near-interface Si dangling bond with three Si back-bonds at SiO2/Si(001), 0.7 Å into the Si from interface 2, total charge +1, reaction: Si-H → bare Si + H in a nearby bond by DFT-HSE06 (remark: one path at one site in one model; the products have a lower arrangement; this method missed its lab check) → backward barrier 0.36 eV
a-Ga-Zn-O (cation ratio Ga:Zn = 1:2), Zn atom (bonded to 4 O; 3.70 Å from the defect) at an O vacancy holding two H (charge +2; as one H on metal and a hydroxyl; the missing O was bonded to 1 Ga and 3 Zn; nearest metals Ga at 1.7 Å, Zn at 2.3 Å, Zn at 2.8 Å, Zn at 3.0 Å and Zn at 3.4 Å) by LAK on r2SCAN geometries (remark: such values missed their lab check; a learned potential made the glass) → C_Q(⁶⁷Zn) -11.7 MHz
H abstraction, Mo((CH3)3CN)2(N(CH3)2)2(ads) → Mo(CH3C(CH2)(CH3)N)((CH3)3CN)(N(CH3)2)2(ads) + H(ads), on Mo(110) with 24.0 B atoms/nm² preadsorbed, 1.75 nm² cell by harmonic transition-state theory on RPBE//rev-vdW-DF2 (remark: the barrier may be far too high, as the path may not begin at the reactant's lowest pose; the search may have missed a lower arrangement of the layer; may be too fast, as any rise to the separated fragments isn't counted) → log10(k_f/s⁻¹) at 200 °C -14.8, log10(k_f/s⁻¹) at 300 °C -10.3, log10(k_f/s⁻¹) at 400 °C -7.1, base-10 logarithm of the reactive sticking coefficient at 300 °C -32.1
boron nitride (F-43m, #216), Mg(B)–H(i) center, charge -1, spin 1/2, about C3v symmetry, nucleus: Mg with 1 H at 1.67 Å and 4 N at 1.80 to 1.85 Å, part of the defect, 1.67 Å from the atom with the most spin by DFT-HSE06 (remark: this charge is never the stable one; the isotropic part lacks core polarization) → A_iso(²⁵Mg) 2.65 MHz, ²⁵Mg axial hyperfine parameter b (A∥ = a + 2b) -1.57 MHz
wurtzite GaN (P63mc), Fe on Ga's site next to P on N's site, charge +1, spin 2, about C3v symmetry, nucleus: Fe with 3 N at 1.91 Å and 1 P at 2.22 Å, part of the defect and with the most spin by DFT-HSE06 (remark: may be spin-contaminated) → atomic spin population (Voronoi partitioning) 3.656 electrons, spin-up minus spin-down s occupation in the atom's PAW sphere 0.024 electrons, local p-channel spin population (PAW-sphere projection) 0.062 electrons, d-orbital spin population in the atom's PAW sphere 3.505 electrons
a-In-Zn-O (cation ratio In:Zn = 5:1), Zn atom (bonded to 4 O; 3.48 Å from the defect) at an O vacancy holding one H (charge +1; as H on metal; the missing O was bonded to 3 In and 1 Zn; nearest metals In at 1.8 Å, In at 2.0 Å, Zn at 2.2 Å, In at 2.4 Å and In at 3.4 Å) by DFT-r2SCAN (remark: such values missed their lab check; a learned potential made the glass; includes a lasting rearrangement of the glass) → C_Q(⁶⁷Zn) -23.5 MHz, EFG tensor asymmetry 0.46
V_Ga near the interface of HfO2 with the (110) face of GaAs, 5.0 Å into the GaAs from interface 2, the lower (110) face of GaAs against HfO2, at a site bonded to 4 As, Fermi level at the VBM of GaAs, against α-Ga by DFT-HSE06 (remark: one site in one model; the defect moves or rebonds away from this site; a hybrid's energy for a metal is a doubtful reference; not checked against measurements) → E_f (q = +3) 3.31 eV, E_f (q = +2) 3.52 eV, E_f (q = +1) 3.11 eV, E_f (q = 0) 3.93 eV
polar orthorhombic (Pca21) Hf0.5Zr0.5O2 with Ge on 3.12% of the cation sites and Ce on 3.12% of the cation sites, stress-free, one quasi-random Hf15Zr15GeCeO64 cell, uniform polarization reversal with the polar and spacer layers swapping roles by DFT-PBEsol (remark: not checked against measurements) → ΔE(reversed − initial), same dopant site occupancy 1.9 meV per formula unit, spontaneous polarisation along c, taken as half the switched charge 49.4 μC/cm2
gaseous AsOF2, name: difluorooxoarsenic by binary-encounter-Bethe (BEB) theory on Hartree-Fock orbitals with an ωB97M-V threshold (remark: not checked against measurements; its ionization threshold is unsure) → total electron-impact ionization cross section Q_ion(15 eV) 0.193 Å²
near-interfacial H_i defect in an a-Y2O3/a-SiO2 stack, 3.8 Å into the amorphous Y2O3 from interface 1, bonded to 1 O at charge +2, bonded to 3 Y at charge -1 by DFT-HSE06 (remark: one site in one model; a metastable level; includes a wider rearrangement of the stack; the H stays a proton, with its electrons on the stack's own atoms; not converged with the cell's size; this method missed its lab check) → (+1/0) charge transition level above the a-Y2O3 VBM 4.07 eV, thermodynamic transition level (+1/0), energy below the conduction band minimum of amorphous Y2O3 1.09 eV, (+1/0) charge transition level above the a-SiO2 VBM 5.63 eV, thermodynamic transition level (+1/0), energy below the conduction band minimum of amorphous SiO2 1.84 eV
aqueous-phase oxidation of SiH(SiH3)2-SiH3 (a model cluster for silicon) by HO2⁻ at the Si-Si bond, 1 further explicit water, etchant at 1 mol/L, multistep oxidation by ωB97M-V/C-PCM//B3LYP-D4 (remark: this method missed its lab check; with so few waters the barrier may be far off) → activation free energy at 25 °C (largest rise from the reactants or any earlier minimum) 21.4 kJ/mol, log10 of the pseudo-first-order Eyring rate constant per bond in s⁻¹ at 25 °C and 1 mol/L etchant 9.0
monoclinic zirconium oxide (P21/c, #14), As(O), on the 4e site with 3 Zr + 1 O neighbours at a mean 2.21 Å by DFT-r2SCAN → Q_Bader(As), q = +7 2.75 e
near-interfacial O_i defect in an a-HfO2/a-Al2O3 stack, 0.3 Å into the amorphous Al2O3 from interface 2, bonded to 2 Al + 1 Hf at charge 0, bonded to 2 Al + 1 Hf at charge -2 by HISS (remark: one site in one model; shallow levels aren't counted; includes a wider rearrangement of the stack; the defect moves or rebonds away from this site) → preferred charge state for a Fermi level at the valence band top of amorphous HfO2 0.00 e, most stable charge state when E_F lies at the CBM of a-HfO2 -2 e
the second transition state in the aqueous oxidation of the Ge-Ge bond of GeH(GeH3)(OH)-GeH3 (a cluster model of germanium) by H2O2 with HCl, 3 further explicit waters, etchant at 1 mol/L, its parts already together, multistep oxidation; at this point: H transfer by B3LYP-D4/C-PCM → Ge–Ge_LG distance (LG: leaving group) 2.443 Å, imaginary-mode frequency ν_i (magnitude) 188 cm⁻¹
titanium disilicide (Cmcm, #63), Os(Si), the lowest of the inequivalent sites by DFT-r2SCAN (remark: not checked against measurements) → defect formation energy of dissolved Os, chemical potentials fixed by bulk Os and bulk Si 0.51 eV
cubic scandium(III) oxide, Mg(Sc)–V(O) center, in its lowest form at each charge by DFT-HSE06 (remark: its two charges lie on unlike sites or axes; not checked against measurements) → (+1/0) donor level above the valence band 3.92 eV, pressure coefficient of ε(+1/0) − E_V -7 meV/GPa, pressure derivative of the (+1/0) level depth below the conduction-band minimum 16 meV/GPa
gas-phase abstraction W((CH3)3CN)2(N(CH3)2)2 + OH → W(CH3C(CH2)(CH3)N)((CH3)3CN)(N(CH3)2)2 + H2O by r2SCAN-D4//ωB97X-D3(BJ) (remark: the same calculation in ωB97M-V missed its lab check on activation energies) → activation enthalpy at 298 K relative to the separated reactants on the doublet surface -41.9 kJ/mol
gas-phase dissociative ionization e⁻ + Ir(CO)(PMe3) → Ir(CO) + PMe3⁺ + 2 e⁻ by CCSD(T)//ωB97X-D3(BJ) (remark: not checked against measurements) → 0 K thermochemical threshold energy 10.19 eV
rhombohedral lanthanum aluminum oxide (R-3c, #167), Hf(Al)–H(i) center, charge +1, C1 symmetry by RPBE at r2SCAN's lattice (remark: may depend on the cell's size and k-points) → bond length r(H–O) in the defect centre 1.630 Å
Zr2Al2O7 glass, reaction Al-O + HCl → Al-Cl + H-O of one molecule with one Al-O bond, at one 1.78 Å bond picked for a low transition state, with the attacked Al bonded to 4 O, and the leaving O to 1 Al and 2 Zr at angles of 93° and 104° to the bond by r2SCAN+rVV10 (remark: this method missed its lab check on reaction energies; a learned potential made the glass; other bonds change too; the search is unsure in glasses with a metal; the molecule falls apart with no barrier; the attacked bond doesn't fully break) → G(products) − G(reactants) at 25 °C with each gas at 1 bar 0.52 eV, G(products) − G(reactants) at 400 °C with each gas at 1 bar 1.14 eV, G(products) − G(reactants) at 900 °C with each gas at 1 bar 1.96 eV
an extra In atom in amorphous Ga2O3, charge +3, mean over cells by HSE06 on r2SCAN geometries (remark: not checked against measurements; a learned potential made the glass) → activation barrier for moving 10 Å from the ground-state site 2.92 eV
bare Ag(111) surface, ordered monolayer of the thiol C7H8S (R-SH → RS* + ½ H2, R = benzyl), 3.47 molecules per nm², 1 per cell by rev-vdW-DF2 (remark: without the metal adatoms that real thiolates bind) → average number of bonds between adsorbate and surface, N_b 3 per molecule, mean S_ads–Ag_surf bond length 2.57 Å
hydrogen interstitial (H_i) in amorphous Sn-Zn oxide with Sn:Zn = 1:1, charge -1, with H bonded to Zn at 1.62 Å, Zn at 1.77 Å, and 2.43 Å from the nearest O by DFT-r2SCAN (remark: a learned potential made the glass; this method's wavenumbers just missed their lab check) → frequency of the highest harmonic H mode 1568 cm⁻¹, Bader net charge on hydrogen -0.43 e
single aluminum adatom at a close-packed step of Pt(100) by RPBE (remark: the same calculation in r2SCAN+rVV10 missed its lab check on barriers) → hopping activation energy on the upper side of the step, on the terrace 1.195 eV, edge-diffusion activation barrier at the lower step edge (hop mechanism) 0.738 eV, descent saddle-point energy for the hop mechanism, relative to the upper-edge adsorption site 1.168 eV, saddle-point energy for hopping down the step relative to the terrace-diffusion saddle point 0.140 eV, step-down diffusion barrier via atomic exchange, relative to the upper-edge site 0.414 eV, ES barrier for descent by exchange, E_saddle(step) − E_saddle(terrace) -0.614 eV
B1 magnesia, B(Mg)–V(Mg) center, charge 0, spin 1/2, about Cs symmetry, nucleus: O with 6 Mg at 2.08 to 2.14 Å, 2.95 Å from the atom with the most spin, mean of 2 alike by DFT-HSE06 (remark: HSE06, which gave the structure, may spread the hole too far) → ¹⁷O HFC principal value A_ii (lowest in magnitude) 3.06 MHz, intermediate-magnitude principal value of the ¹⁷O hyperfine tensor 3.09 MHz, principal component of A(¹⁷O) with the largest absolute value -13.4 MHz, core-polarisation term of the isotropic ¹⁷O HFCC 4.43 MHz
pristine β-Si3N4(0001), surface N atom (bonded to H and 2 Si; 0.4 Å below the adsorbate-free surface's top heavy atom; one of 3 alike) beside reacted SiMe4 (split into C4H9Si (on Si) and 3 × H (on N)), coverage 0.67 per nm² by r2SCAN+rVV10 (remark: the surface is metastable, as it has a lower form; other products may be lower) → N-H bond distance 1.01 Å, N-Si bond distance 1.70 Å
H-covered AlN(000-1), reaction Mg(C5H5)2(g) + H* → MgC5H5* + C5H6(g) (exchange with a surface group; the molecule's C atom bonds to the surface group's H atom, and the rest of the molecule stays on the surface) at a surface N atom, H on three top atoms in four, 1.00 nm² cell by transition-state theory on rev-vdW-DF2//r2SCAN+rVV10 (remark: not checked against measurements; crowded by its periodic images) → log10 of the rate coefficient in s⁻¹ for crossing the barrier out of the adsorbed state at 1100 °C 9.3, log10 of the rate coefficient in s⁻¹ for crossing the barrier out of the adsorbed state at 1350 °C 10.0, log10 of the rate coefficient in s⁻¹ for crossing the barrier out of the adsorbed state at 1600 °C 10.4
rhombohedral bismuth triselenide (R-3m, #166), Au(i) by r2SCAN+rVV10 → nearest-neighbour distance d_NN of Au (neighbour: Se), charge +1 2.46 Å
2H-tungsten(IV) selenide (P63/mmc, #194), Ta(W)–V(Se) center, 2H polytype, at the measured lattice, charge -1 by DFT-r2SCAN (remark: such values missed their lab check, which had only other elements) → initial-state Se 3d core-level binding-energy shift relative to the perfect crystal, averaged over 2 atoms 4.1 Å from the defect center -0.33 eV, initial-state W 4f core-level binding-energy shift relative to the perfect crystal, averaged over 2 atoms 4.3 Å from the defect center -0.43 eV
chlorinated m-HfO2(-111) with 9.2 Cl/nm², reaction Hf(NH2)3* + Cl* → Hf vacancy + HfCl(NH2)3(g) at a top Hf atom (originally bonded to 4 O and 3 Cl), 1.31 nm² cell by ωB97M-V//r2SCAN+rVV10 (remark: not checked against measurements; includes the strain of a crowded layer; may include a rearrangement of the surface) → energy cost of releasing the etch product from the surface into the gas phase 4.03 eV
IrCl3* dissociation to IrCl2* + Cl* on Zn/Ir(111) with 15.5 Zn atoms/nm², 1.03 nm² cell by harmonic transition-state theory on RPBE//rev-vdW-DF2 (remark: may be too fast, as any rise to the separated fragments isn't counted) → base-10 logarithm of the reactive sticking coefficient at 300 °C 0.0
CH3 coadsorbed with EtCp on Rh(111) (EtCp preadsorbed at 1.9 nm⁻²), 1.57 nm² cell by optB88-vdW//rev-vdW-DF2 (remark: the same calculation in rev-vdW-DF2 missed its lab check on clean surfaces; the clean surface's cell may differ in width) → ΔE_ads relative to the clean surface (positive = weaker adsorption) 0.01 eV